Calculated properties

1. Na₂PbSnCl₆ [R3, rhombohedral]: r2SCAN+rVV10 ΔHf -1.6 eV atom⁻¹
2. InGa₅PAs₅ [Pmm2, orthorhombic]: LDA ΔHf -0.3 eV atom⁻¹
3. YCs₂BiSeS₃ [Pm, monoclinic]: LDA (remark: doubtful: it includes the strain energy of another functional's geometry) ΔHf -1.4 eV atom⁻¹
4. MgZn2O3 [Imm2]: LAK (remark: doubtful: it includes the strain energy of another functional's geometry) ΔHf -2.2 eV atom⁻¹